compound	space group	system	theory	result
LaPt2Ga	R-3m	-	vdW-DF2	density of states within about 0.2 eV of the Fermi level 0.540 states/eV per atom; mean Fermi velocity 5.605 10⁵ m/s
RuCa$_{2}$N$_{2}$	I4/mmm	-	DFT (r2SCAN)	density of states within about 0.2 eV of the Fermi level 0.438 states/eV per atom; Drude plasma energy (mean over directions) 2.743 eV; Drude plasma energy (in the basal plane) 2.807 eV; Drude plasma energy (along c) 2.609 eV; resistivity times mean free path, ρλ (mean over directions) 22.41 10⁻¹⁶ Ω m²; resistivity times mean free path, ρλ (in the basal plane) 22.16 10⁻¹⁶ Ω m²
Mn$_{4}$ZrMg	F-43m	-	PBEsol+SOC	density of states within about 0.2 eV of the Fermi level 1.260 states/eV per atom
Ta2GaC MAX phase	P63/mmc	-2.4% biaxial strain in the (0001) plane	DFT (r2SCAN)	density of states within about 0.2 eV of the Fermi level 0.329 states/eV per atom; energy relative to the unstrained cell 17.15 meV/atom; mean in-plane stress, positive in tension -8.571 GPa